Task: estimate the r2SCAN result for Ba3O9TiZr2 in P-3m1, no. 164.
Answer: upper limit of the phonon spectrum 793 cm-1, highest zone-center longitudinal optical phonon frequency 786 cm-1, phonon band center 290 cm-1, first-moment Debye temperature 557 K, widest gap in the phonon density of states 151 cm-1 and energy of zero-point lattice vibrations 54.0 meV atom⁻¹

Q: What does r2SCAN give for ordered CdGe0.5Si0.5P2 in I-4, no. 82?
A: The percent change in lattice parameter a per 1% change in volume is 0.32 and the axial strain ε_c (%) at a volume strain of 1% is 0.37.